transition-state theory on r2SCAN+rVV10 gives the reaction Si-N + CH3OH → Si-OCH3 + H-N of one molecule with one Si-N bond in H-containing amorphous SiBCN (8 at.% H, simulated as Si28B24N54C8H10) (at one 1.77 Å bond picked for a low transition state, with the attacked Si bonded to 3 N and 1 C, and the leaving N to 1 H, 1 B and 1 Si at angles of 108° and 146° to the bond) (remark: not checked against measurements; the glass is a bond-switching model; other bonds change too; this glass's gap and easiest reactions may be those of defects; no tunnelling or back reaction) a log10 of the rate constant in s⁻¹ (once the molecule is beside the bond, 400 °C) of 12.0, a log10 of the rate per bond in s⁻¹ (in equilibrium with the gas at 1 bar, 400 °C) of 4.6, a log10 of the rate constant in s⁻¹ (once the molecule is beside the bond, 900 °C) of 12.5 and a log10 of the rate per bond in s⁻¹ (in equilibrium with the gas at 1 bar, 900 °C) of 4.5. r2SCAN+rVV10 + harmonic transition-state theory on rescaled rev-vdW-DF2 geometries and vibrations gives diffusion of subsurface B toward the Si/Ti-terminated TiSi(210) surface (axes b < c < a, 1.0 B atoms/nm², from its most stable site 2.15 to 4.3 Å deep to that up to 2.15 Å deep) (remark: not checked against measurements) a log10 of the rate constant in s⁻¹ (200 °C) of -7.1, a log10 of the rate constant in s⁻¹ (300 °C) of -3.6 and a log10 of the rate constant in s⁻¹ (400 °C) of -1.2. RPBE + harmonic transition-state theory on rescaled rev-vdW-DF2 geometries and vibrations predicts that diffusion of subsurface O toward the Si/Ti-terminated Ti5Si3(0001) surface (4.2 O/nm² adlayer (2/cell), weakest-bound atom, 2.15–4.3 Å deep → subsurface ≤ 2.15 Å deep, most stable site of each range, rest on the surface) (remark: not checked against measurements; run without spin, though it may be magnetic) has a log10 of the rate constant in s⁻¹ (200 °C) of -16.0, a log10 of the rate constant in s⁻¹ (300 °C) of -11.0 and a log10 of the rate constant in s⁻¹ (400 °C) of -7.4. r2SCAN+rVV10 + harmonic transition-state theory on rescaled rev-vdW-DF2 geometries and vibrations predicts that inward hopping of N at the Si termination of PtSi(011) (with b < a < c, N loading of 1.3 atoms/nm², from the most stable site in the first 2.37 Å beneath the surface to the most stable site 2.37–4.73 Å beneath it) (remark: not checked against measurements; a whole plane shifted sideways, so it may depend on the slab's size) has a log10 of the rate constant in s⁻¹ (200 °C) of -2.4, a log10 of the rate constant in s⁻¹ (300 °C) of 0.3 and a log10 of the rate constant in s⁻¹ (400 °C) of 2.3.